1. reaction Ir(Me-amd)(CO)2* → Ir(CO)2* + Me-amd* on Ir(111) precovered with 7.4 Si per nm², 1.61 nm² cell, Me-amd: N,N'-dimethylacetamidinate: harmonic transition-state theory on optB88-vdW//rev-vdW-DF2 (remark: the same calculation in rev-vdW-DF2 missed its lab check on clean surfaces' barriers; the barrier may be far too high, as the path may not begin at the reactant's lowest pose; the path may rise further; only an estimate, as no saddle converged; may be too fast, as any rise to the separated fragments isn't counted) log₁₀ of the surface reaction probability per collision from the gas phase at 300 °C 0.0
2. cleavage of HCHO* into CH2* and O* on the (111) face of rhodium predosed with 2.5 Me-amd per square nanometre, 1.57 nm² cell, Me-amd: N,N'-dimethylacetamidinate: harmonic transition-state theory on rev-vdW-DF2 (remark: this method missed its lab check on clean surfaces' barriers; any barrier to entering the layer is left out) log10 of the reactive sticking coefficient at 300 °C, neglecting site blocking by the layer -3.6
3. reaction MoCp2Cl2* → MoCpCl2* + (Cp)* on Mo(110) precovered with 11.4 H per nm², 1.75 nm² of surface per periodic cell: harmonic transition-state theory on r2SCAN+rVV10//rev-vdW-DF2 (remark: the same calculation in rev-vdW-DF2 missed its lab check on clean surfaces' barriers; any barrier to entering the layer is left out; DFT didn't follow the whole path; may be too fast, as any rise to the separated fragments isn't counted) log10 of the reactive sticking coefficient at 300 °C, neglecting site blocking by the layer 0.0
4. the reaction (CH3)3CNH2* → CH3C(CH2)(CH3)NH2* + H* on Ru(0001) precovered with 1.3 dmbd per nm², 1.59 nm² cell, dmbd: 2,3-dimethylbutadiene: harmonic transition-state theory on r2SCAN+rVV10//rev-vdW-DF2 (remark: the same calculation in rev-vdW-DF2 missed its lab check on clean surfaces' barriers; any barrier to entering the layer is left out; may be too fast, as any rise to the separated fragments isn't counted) log10 of the reactive sticking coefficient at 300 °C, neglecting site blocking by the layer 0.0